formula	system	functional	remark	result
gaseous RhBr2	name: rhodium dibromide	binary-encounter-Bethe (BEB) theory on Hartree-Fock orbitals with an ωB97M-V threshold	not checked against measurements; Hartree-Fock's electronic state may differ from DFT's	total electron-impact ionization cross section at the peak 12.3 Å²; electron energy at the ionization cross section maximum 66 eV
gaseous SiEt(OMe)2	name: ethyldimethoxosilicon	binary-encounter-Bethe (BEB) theory on Hartree-Fock orbitals with an ωB97M-V threshold	not checked against measurements	total electron-impact ionization cross section at the peak 16.8 Å²; electron energy at the ionization cross section maximum 78 eV
gaseous CaMe2	name: dimethylcalcium	binary-encounter-Bethe (BEB) theory on Hartree-Fock orbitals with an ωB97M-V threshold	not checked against measurements	total electron-impact ionization cross section at the peak 11.3 Å²; electron energy at the ionization cross section maximum 58 eV
gaseous N2F2	name: difluorodiazene	binary-encounter-Bethe (BEB) theory on Hartree-Fock orbitals with an ωB97M-V threshold	-	total electron-impact ionization cross section at the peak 4.78 Å²
gaseous SiFClI	name: chlorofluoroiodosilyl radical	binary-encounter-Bethe (BEB) theory on Hartree-Fock orbitals with an ωB97M-V threshold	not checked against measurements	total electron-impact ionization cross section at the peak 11.3 Å²; electron energy at the ionization cross section maximum 66 eV
gaseous NiHBr	name: bromohydridonickel	binary-encounter-Bethe (BEB) theory on Hartree-Fock orbitals with an ωB97M-V threshold	not checked against measurements; Hartree-Fock's electronic state may differ from DFT's	total electron-impact ionization cross section at the peak 7.75 Å²; electron energy at the ionization cross section maximum 64 eV
gaseous pyrrole	-	binary-encounter-Bethe (BEB) theory on Hartree-Fock orbitals with an ωB97M-V threshold	-	total electron-impact ionization cross section at the peak 10.9 Å²
gaseous WCl5(OiPr)	name: pentachloro(isopropoxo)tungsten	binary-encounter-Bethe (BEB) theory on Hartree-Fock orbitals with an ωB97M-V threshold	not checked against measurements; Hartree-Fock's electronic state may differ from DFT's	total electron-impact ionization cross section at the peak 27.8 Å²; electron energy at the ionization cross section maximum 75 eV